First-principles data

formula	space group	system	lab value	theory	remark	result
Hf6CuZn5	C2/m, no. 12	-	-	HISS	-	mean density of states in a window of roughly ±0.4 eV centred on E_F 0.434 states/eV per atom
MnPd2O6	P-31m, no. 162	-	-	rVV10	-	volume 11.4 Å3/atom
Sc2Sb(101)	P4/nmm, no. 129	11.0 Å film	-	LDA	-	mean density of states in a window of roughly ±0.2 eV centred on E_F 1.475 states/eV per atom
Zr6MnSnPb	P-6, no. 174	-	-	optB88-vdW	doubtful: it includes the strain energy of another functional's geometry	formation energy -0.29 eV per atom
Co7Ni2Cu	P3m1, no. 156	-	-	HSE06	-	mean density of states in a window of roughly ±0.4 eV centred on E_F 0.313 states/eV per atom; electron spin polarization in an energy window around E_F -27.18 %; largest on-site spin moment 2.176 μB
AuCu3-type YbSn3	-	-	formation enthalpy = -42.1 kcal/mol (AuCu3 type)	r²SCAN+D3(BJ)	doubtful: it includes the strain energy of another functional's geometry	formation energy -0.47 eV per atom
RhNi2Al3(101)	P4/mmm, no. 123	13.8 Å film	-	HSE06	-	mean density of states in a window of roughly ±0.2 eV centred on E_F 0.314 states/eV per atom
Ti2Ru3Ni2Al3	C2/m, no. 12	-	-	PBEsol	-	formation energy -0.70 eV per atom